First-principles data

1. amorphous In-Ga oxide (In:Ga = 1:5), Ga atom (neighbours O at 1.90, 1.90, 1.95 and 2.05 Å; H at 1.66 Å; nearest metal Ga at 2.86 Å; 1.66 Å from the defect) at an O vacancy holding two H (charge 0; as two H on metals; the missing O was bonded to 3 Ga; nearest metals Ga at 2.0 Å, Ga at 2.1 Å, Ga at 2.5 Å, Ga at 3.4 Å and In at 3.5 Å): r2SCAN (remark: not checked against measurements; a learned potential made the glass; with the core hole its sign may differ) initial-state chemical shift of the Ga 1s binding energy from its mean in the defect-free film -0.07 eV, initial-state chemical shift of the Ga 1s XPS binding energy from the same atom's defect-free value -0.12 eV
2. amorphous multicomponent oxide with In, Ga and Zn cations in a mole ratio of 1:3:2, Ga atom (bonded to 5 O; 3.01 Å from the defect) at an O vacancy (charge +2; the missing O was bonded to 3 Ga and 1 Zn; nearest metals Ga at 2.1 Å, Ga at 2.3 Å, Ga at 2.3 Å, Zn at 2.4 Å and Ga at 3.0 Å): r2SCAN (remark: not checked against measurements; a learned potential made the glass; without the cell's charged background, about 0.2 eV higher per unit of positive charge; with the core hole its sign may differ) initial-state chemical shift of the Ga 1s binding energy from its mean in the defect-free film 0.31 eV, initial-state chemical shift of the Ga 1s XPS binding energy from the same atom's defect-free value 0.20 eV
3. amorphous ternary oxide containing gallium and zinc in a mole ratio of 2 to 1, Ga atom (bonded to 5 O; 3.73 Å from the defect) at interstitial H (charge -1; as H on metal; nearest metals Ga at 1.6 Å, Ga at 2.5 Å, Zn at 2.6 Å, Ga at 2.9 Å and Ga at 3.1 Å): r2SCAN (remark: not checked against measurements; a learned potential made the glass; usually not the lowest form at this charge; without the cell's charged background, about 0.2 eV higher per unit of positive charge; with the core hole its sign may differ) initial-state chemical shift of the Ga 1s binding energy from its mean in the defect-free film -0.12 eV, initial-state chemical shift of the Ga 1s XPS binding energy from the same atom's defect-free value -0.26 eV
4. amorphous ternary oxide containing gallium and zinc in a mole ratio of 5 to 1, Ga atom (bonded to 5 O; to 6 O without the defect; 1.98 Å from the defect) at an O vacancy (charge +2; the missing O was bonded to 3 Ga; nearest metals Ga at 2.0 Å, Ga at 2.1 Å, Ga at 2.7 Å, Ga at 2.9 Å and Ga at 3.3 Å): r2SCAN (remark: not checked against measurements; a learned potential made the glass; includes a lasting rearrangement of the glass; without the cell's charged background, about 0.2 eV higher per unit of positive charge; with the core hole its sign may differ) initial-state chemical shift of the Ga 1s binding energy from its mean in the defect-free film -0.04 eV, initial-state chemical shift of the Ga 1s XPS binding energy from the same atom's defect-free value -0.08 eV